According to HSE06-D3(BJ)//r²SCAN+rVV10, the reaction O-H* + Hf(MeCp)2Me2 → O-Hf(MeCp)2Me* + CH4 (Hf(MeCp)2Me2 = dimethylbis(methylcyclopentadienyl)hafnium) at a full inhibitor layer of acetylacetone (enol) (bound by Hacac + OH* → C5H7O2* + H2O; 3.3 per nm²), less one molecule per cell, on amorphous HfO2 with 6.7 OH per nm² (1.19 nm² cell) (remark: not checked against measurements; a surface atom is drawn up, over an unknown barrier; one patch of a glass that a learned potential made) has a reaction energy with the products still adsorbed, referenced to the separated reactants of -1.08 eV and a reaction energy from the separated reactants to the separated products of -0.97 eV.